Sb4Se3Te3 (Pm), sheet, 1 layer by PET-OMat-S+D3(BJ) (machine-learned potential) => formation energy from the elements -0.09 eV per atom
ordered W0.5Mo0.5Si2 (P21/m) by DFT (LDA) (remark: doubtful: it includes the strain energy of another functional's geometry) => formation energy from the elements -0.50 eV per atom
ordered Hf0.75Zr0.25S2 (P2/m) by MACE-MPA-0+D3(BJ) (machine-learned potential) => formation energy from the elements -1.69 eV per atom
Al12P9SbAs2 (Cm) by DFT (r2SCAN) => formation energy from the elements -0.66 eV per atom
Rb2Sn4Cl5Br5 (Cm) by DFT (LDA) => formation energy from the elements -1.40 eV per atom
Ni3Ag (Pm-3m) by rSCAN (remark: doubtful: it includes the strain energy of another functional's geometry) => formation energy from the elements 0.26 eV per atom
Sr3CdGe4Si (Cm) by BLYP (remark: doubtful: it includes the strain energy of another functional's geometry) => formation energy from the elements -0.34 eV per atom
BaHgO2 (R-3m) by DFT-PBE => formation energy from the elements -1.65 eV per atom